Computed values

elementary step Al(C2H5)Cl* → AlCl* + C2H5* over Al/Cu-terminated CuAl2(101) (θ phase); rev-vdW-DF2; TS Al···C distance (bond cleavage): 2.60 Å; magnitude of the imaginary frequency at the transition state in the rigid-slab approximation: 103 cm^-1; q_ads(TS), net Bader charge: -0.09 e; zero-point vibrational energy correction to the forward reaction barrier: -0.03 eV
monoclinic ZrO2 [P21/c], N on O's site next to Nb on Zr's site, charge -1, spin 1/2, on the O site with 4 Zr at a mean 2.21 Å, about C1 symmetry, nucleus: Zr with 6 O at 2.07 to 2.31 Å and 1 N at 2.19 Å, 3.34 Å from the atom with the most spin; r2SCAN on HSE06 geometries (remark: not checked against measurements); ⁹¹Zr quadrupole coupling constant C_Q: 30.8 MHz
pristine TiN(100), ordered monolayer of the amine C10H6F17N (R-NH2 → RNH2*, R = 1H,1H,2H,2H-perfluorodecyl), coverage 3.2 molecules nm⁻², 2 per surface cell; rev-vdW-DF2 (remark: not checked against measurements); grafting energy per molecule from the vapour onto the ungrafted surface (favourable when negative): -1.60 eV; reaction energy per unit area relative to the uncoated surface and gas-phase molecules (negative = favorable): -5.1 eV/nm²; Φ_bare: 3.18 eV
diamond-cubic germanium [Fd-3m, No. 227], substitutional Al atom complexed with a substitutional N atom (Al(Ge)–N(Ge)), at the measured lattice, charge -2, Cs symmetry, local vibrational mode: the 5th highest of 5, mainly a stretch of Ge-Al; r2SCAN meta-GGA (remark: the cell may be too small); mode kinetic energy fraction on the defect Al: 0.56; fraction of the mode's kinetic energy on a Ge atom 2.48 Å from the defect's Al atom: 0.31; tilt of the defect Al atom's oscillation direction away from ⟨110⟩: 17 deg
the 180° domain wall on (100) in polar orthorhombic (Pca21) Zr0.75Hf0.25O2, with the tetragonal pattern reversed and the polar layers in register, cations ordered with one Hf in each 12-atom cell; LDA on r2SCAN+rVV10 geometries (remark: not checked against measurements; the functionals may have ended in unlike forms of the wall); σ_DW: 231.5 mJ/m²
8-cation-layer free-standing (100) slab of NaCl-type ZnO (Fm-3m), 2 adsorbed H2O per face in a 2×2 cell (36 Å²); one-shot HSE06 on r2SCAN+rVV10 orbitals and geometries (remark: not checked against measurements; sensitive to the arrangement of H; the k-mesh can miss a band edge); depth of the bulk conduction band minimum below the mean vacuum level of the two faces: 3.41 eV
alpha-aluminum oxide, Mn dopant on an Al site (Mn(Al)), overall spin moment 4 μB when the defect charge is 0, 5 μB when it is -1; HISS (remark: the carrier changes its orbital on the way; such barriers missed their lab check, and real ones can be far lower); classical barrier for electron capture at charge state 0 (configuration-coordinate diagram): 1.63 eV; activation barrier for capture of an electron at charge 0, Marcus model: 1.64 eV; non-radiative hole-capture barrier by Marcus theory, starting from charge state -1: 0.84 eV
entrance-channel complex of the gas-phase RuF5 + GeH3 → RuF4 + GeH3F abstraction, quintet; ωB97X-D3(BJ); Ru–F separation for the bond that undergoes scission in the reaction: 1.86 Å; Ru–F Mayer BO (bond cleaved in the reaction): 0.78; Ge–F distance (bond formed in the reaction): 2.77 Å; MBO of the Ge–F bond that forms in the reaction: 0.04
In2O3 in the amorphous phase, O atom (bonded to 4 In at 2.16 to 2.23 Å) (the higher in coupling of 2 such), no defects, quench #7; r2SCAN with semicore states (remark: such values missed their lab check; a learned potential made the glass; the sign means little, as η is near 1); ¹⁷O quadrupolar coupling constant C_Q: 1.75 MHz
gas-phase Rh(Me-amd)(CO)2 + CH3 -> Rh(CH3NC(CH2)NCH3)(CO)2 + CH4, Me-amd: N,N'-dimethylacetamidinate; ωB97X-D3(BJ); doublet TS entropy relative to isolated reactants (T = 298 K, p = 1 bar): -148.0 J/(mol K); zero-point vibrational energy contribution to the enthalpy of activation from separated reactants along the doublet path: -1.4 kJ/mol
WS2 (tungsten disulphide) [P6_3/mmc, No. 194], 2H, (10-10)[-12-10] shear, all other stress components relaxed; r2SCAN+rVV10; gap between the layers (at 0% shear strain): 3.117 Å; gap between the layers (at 1.4% shear strain): 3.118 Å; gap between the layers (at 3.5% shear strain): 3.117 Å; gap between the layers (at 7% shear strain): 3.115 Å; gap between the layers (at 10.5% shear strain): 3.110 Å
first transition state in the aqueous oxidation of the Si-Si bond of Si(OH)-Si at a corner of a ten-atom cage cut from silicon and capped with H, as on a (111) face (a cluster model of silicon) by H2O2 with F⁻, 3 further explicit waters, etchant at 1 mol/L, its parts already together, multistep oxidation; at this point: Si-O forms and H transfer; ωB97M-V/SMD//B3LYP-D4; Si-Si WBO (bond to leaving group): 0.93; partial charge on the central Si from IAO population analysis: 0.71 e; IAO partial charge of the leaving silicon atom: 0.18 e; Wiberg bond index of the forming Si–O bond: 0.28
hexagonal La2O3 [P-3m1], Ni on La's site, net spin 3 μB at charge 0 and 2 μB at charge -1; r2SCAN meta-GGA (remark: the carrier changes its orbital on the way; from an extrapolated curve; such barriers missed their lab check, and real ones can be far lower); classical barrier for electron capture at charge state 0 (configuration-coordinate diagram): 0.71 eV
heavily P-doped γ-InSe (R3m), [P] = 1.1×10²¹ cm⁻³ (6.25% of Se sites), bulk layered material, dopants in the neutral charge state, periodically repeated, on the site beside 3 In below the midplane of its layer (along z), pristine-host r2SCAN+rVV10 cell, 3m point symmetry, without SOC; r2SCAN on r2SCAN+rVV10 geometries (remark: the same calculation in HSE06 missed its lab check; another form is close in energy, and other methods may prefer it); optical bandgap increase with E_F lowered rigidly in the undoped host bands to give the same hole count: 0.889 eV; optical hole mass with E_F shifted rigidly in the undoped host bands to give the same hole count: 0.668 m0; bare plasma frequency ω_p of the pristine host under rigid-band p-type doping to the same carrier density: 1.48 eV
the reaction TiCl4* → TiCl3* + Cl* on Al-terminated γ-TiAl(110) precovered with 17.5 Al per nm², 1.37 nm² cell; harmonic transition-state theory on RPBE//rev-vdW-DF2 (remark: DFT didn't follow the whole path; may be too fast, as any rise to the separated fragments isn't counted); log10 of the reactive uptake coefficient per gas-surface collision at T = 300 °C: -6.9
the reaction Co(iPr-amd)2(g) + 4 SiH3Cl(g) → CoSi2(s) + 2 HiPr-amd(g) + 2 SiCl2(g) + 5 H2(g), HiPr-amd: N,N'-diisopropylacetamidine, iPr-amd: N,N'-diisopropylacetamidinate; RPBE//rev-vdW-DF2 (remark: this method missed its lab check, putting depositions too far uphill); electronic energy of reaction: -0.63 eV; Gibbs reaction energy at 200 °C, all gases at 1 bar each: -3.19 eV; Gibbs reaction energy at 300 °C, all gases at 1 bar each: -3.70 eV; Gibbs reaction energy at 400 °C, all gases at 1 bar each: -4.21 eV
amorphous In-Ga-Zn oxide (In:Ga:Zn = 1:1:2), O atom (bonded to 1 In, 1 Ga and 1 Zn; 2.86 Å from the defect) at an O vacancy holding one H (charge -1; as H on metal; the missing O was bonded to 1 In, 1 Ga and 2 Zn; nearest metals In at 2.0 Å, Zn at 2.0 Å, Zn at 2.1 Å, Ga at 2.2 Å and Zn at 3.4 Å); r2SCAN meta-GGA (remark: such values missed their lab check; a learned potential made the glass; metals trap two of the electrons, and in HSE06 such forms are almost never as stable as charge +1); ¹⁷O quadrupolar coupling constant C_Q: 5.18 MHz; quadrupolar asymmetry parameter η_Q: 0.43
amorphous InGaZnO4 of low density (5.53 g/cm³), O atom (neighbours Zn at 1.87 Å (which has 3 O), Zn at 1.90 Å (4 O), In at 2.07 Å (4 O)), defect-free, quenched sample 8, 1 eV broadening, energy scale calibrated to ZnO's measured peak; r2SCAN with a full core hole (remark: such values missed their lab check; a learned potential made the glass); X-ray absorption onset E_onset at the O K edge (0.25 Mb criterion): 531.29 eV; centroid energy of the O K-edge absorption spectrum between 528 and 548 eV: 538.70 eV; position of the 1st of 4 absorption peaks at the O K edge: 533.7 eV; energy of the 2nd of 4 maxima in the oxygen K-edge X-ray absorption spectrum: 536.3 eV; O K-edge photoabsorption peak location (no. 3 of 4): 540.3 eV; O K-edge XAS peak position (4th of 4 peaks): 546.7 eV
protonolysis channel of the gas-phase Ti(CH3)Cl3 + (CH3)2NNH2 reaction leading to Ti(CH3N(CH3)NH)(CH3)Cl2 + HCl; r2SCAN-D4//ωB97X-D3(BJ) (remark: the same calculation in ωB97M-V missed its lab check on transition metals' reaction enthalpies); enthalpy of reaction at 298 K: 20.5 kJ/mol
interstitially dissolved P in the subsurface region of RuAl(110) terminated by Al and Ru, 1.3 phosphorus atoms per nm², in the most stable of the sites lying 2.15 to 4.3 Å under the surface; r2SCAN+rVV10 on rescaled rev-vdW-DF2 geometries (remark: the same calculation in rev-vdW-DF2 missed its lab check on pure metals; the slab may have a lower magnetic state; a host atom moved far off its site; metastable, as a structure with a displaced host atom lies lower); absorption energy of P relative to PH3(g) − 3/2 H2(g) (negative = exothermic): 1.70 eV; energy relative to the P adatom: 3.86 eV
tetragonal (P42/nmc) Hf0.5Zr0.5O2 with S on 1.56% of the anion sites, stress-free, one quasi-random Hf16Zr16O63S cell; r2SCAN+rVV10; effective coordination number (ECN) of Hf: 6.4; average bond length l_av of Hf: 2.132 Å; effective coordination number (ECN) of Zr: 6.2; average bond length l_av of Zr: 2.139 Å; effective coordination number (ECN) of O: 3.2; average bond length l_av of O: 2.135 Å
clean GaAs(110) surface, C atom (bonded to H and 2 C, and to Ga of the surface) of intact adsorbed MgCp2, 0.74 nm⁻² coverage; r2SCAN ΔSCF on r2SCAN+rVV10 geometries (remark: its lab check passed, but had no case like this; partly dissociated, with a bond stretched by over 18%); C 1s binding energy (referenced to the vacuum level of the adsorbate-free surface, calibrated to one measured line): 289.00 eV
clean AlN(10-10) surface, surface Al atom (bonded to 3 N, and to Cl of the adsorbate; 0.1 Å above the adsorbate-free surface's top heavy atom) beside reacted Cl2 (split into Cl (on Al) and Cl (on N)), 1.08 nm⁻² coverage; r2SCAN+rVV10 (remark: other products may be lower); smallest bonded Al–N distance: 1.87 Å; length of the longest aluminum–nitrogen bond: 1.97 Å; Al–Cl bond length to the adsorbate: 2.12 Å
amorphous ternary oxide containing indium and gallium in a mole ratio of 1 to 1, O atom (bonded to 3 Ga; 2.11 Å from the defect) at interstitial H (charge +1; as a hydroxyl; nearest metals Ga at 2.5 Å, In at 2.6 Å, In at 2.9 Å, Ga at 3.1 Å and Ga at 3.2 Å); r2SCAN meta-GGA (remark: such values missed their lab check; a learned potential made the glass; the sign means little, as η is near 1); ¹⁷O quadrupolar coupling constant C_Q: 3.60 MHz; quadrupolar asymmetry parameter η_Q: 0.98
fluorinated m-HfO2(-111) with 18.3 F/nm², reaction Hf(OH)2* + F* + H2O(g) → Hf(OH)3* + HF(g) at a top Hf atom (originally bonded to 6 F; already out on the surface, 6.3 Å from its lattice site), 1.31 nm² supercell with the surface rebuilt; r2SCAN+rVV10 (remark: not checked against measurements; includes a rearrangement of the surface; the surface has many rebuilt forms, and lower ones may exist; the surface is metastable, as it has a lower form); reaction energy of the ligand's uptake: 0.00 eV
amorphous oxide with a metal composition of In:Ga:Zn = 2:1:2, O atom (bonded to 2 In and 2 Zn; to 2 In and 1 Zn without the defect; 3.06 Å from the defect) at an O vacancy holding one H (charge +1; as H on metal; the missing O was bonded to 1 In, 1 Ga and 1 Zn; nearest metals Ga at 1.7 Å, In at 2.3 Å, Zn at 2.4 Å, In at 3.3 Å and Zn at 3.3 Å); LAK on r2SCAN geometries (remark: such values missed their lab check; a learned potential made the glass); ¹⁷O quadrupolar coupling constant C_Q: -1.95 MHz
TaN (tantalum mononitride) [P-62m, No. 189], dissolved In, chemical potentials bounded by the elemental phases or spontaneous vacancy formation, competing compounds not considered; optB86b-vdW on r2SCAN geometries (remark: the same calculation in r2SCAN missed its lab check; may not be converged with the cell's size; this route is in doubt); equilibrium activation energy Q for diffusion via Ta vacancies in the Ta-rich limit, measured from its lowest-energy site: 7.50 eV; equilibrium activation energy Q for diffusion via Ta vacancies in the N-rich limit, measured from its lowest-energy site: 4.82 eV
amorphous ternary oxide containing indium and zinc in a mole ratio of 5 to 1, O atom (bonded to 4 In; 3.77 Å from the defect) at an O vacancy with one H 2.8 Å away (charge -1; as H on metal; the missing O was bonded to 2 In and 1 Zn; the metals nearest to the vacant site are In at 1.8 Å, Zn at 1.9 Å, In at 2.5 Å, Zn at 2.7 Å and In at 3.6 Å); HSE06 on r2SCAN geometries (remark: such values missed their lab check; a learned potential made the glass; it may ionize in a larger cell; metals trap two of the electrons, and in HSE06 such forms are almost never as stable as charge +1); ¹⁷O quadrupolar coupling constant C_Q: 2.47 MHz
amorphous ternary oxide containing indium and zinc in a mole ratio of 1 to 3, Zn atom (bonded to 4 O; 3.93 Å from the defect) at an O vacancy holding one H (charge +1; as H on metal; the missing O was bonded to 4 Zn; nearest metals Zn at 1.9 Å, Zn at 2.0 Å, Zn at 2.0 Å, Zn at 3.0 Å and Zn at 3.5 Å); LAK on r2SCAN geometries (remark: such values missed their lab check; a learned potential made the glass; the sign means little, as η is near 1); C_Q (e²qQ/h) of ⁶⁷Zn: -22.3 MHz
gaseous [InBr3]2, name: indium tribromide dimer; G0W0@ωB97X-D3(BJ)//ωB97X-D3(BJ); binding energy of occupied level 1, counted from the highest, with levels of like energy grouped: 11.0 eV
adsorbate-free Si0.5Ge0.5(100)-p(2×2) (buckled dimers), etch step (*GeI)(*Si)2SiI → (*Si)2SiI2 + *Ge (I moving from its neighbour; once the site has reacted with 1 I2), simulation cell of 1.22 nm²; r2SCAN+rVV10 (remark: its k-points omit Γ, so the gap may be too wide; one random arrangement of the alloy); energy of the highest occupied state of the initial slab, referenced to vacuum: -5.53 eV; slab LUMO energy vs. vacuum before the reaction step: -4.85 eV
bare α-quartz SiO2(0001) closed by siloxane bridges, etch step (*O)3SiF + H2O(g) → (*O)2SiF(OH) + *OH (H2O breaking the Si-O back bond; once the site has reacted with 1 HF), simulation cell of 1.44 nm²; r2SCAN+rVV10 (remark: not checked against measurements); E_ads of the reactant (negative if bound): -0.32 eV; reaction energy from separated reactants to product: 0.05 eV; ΔE_rxn (separated reactants → product, best site found): -0.03 eV